| formula | case | method | remark | ¹¹⁵In quadrupolar coupling constant C_Q [MHz] | asymmetry η$_Q$ of the quadrupole coupling tensor |
|---|---|---|---|---|---|
| amorphous InGaZnO4 of low density (5.53 g/cm³) | In atom (bonded to 5 O; 2.58 Å from the defect) at interstitial H (charge +1; as a hydroxyl; nearest metals In at 2.6 Å, In at 2.6 Å, In at 2.7 Å, Ga at 2.8 Å and Ga at 2.8 Å) | r2SCAN meta-GGA | such values missed their lab check, which had only other elements; a learned potential made the glass; includes a lasting rearrangement of the glass | 323 | 0.11 |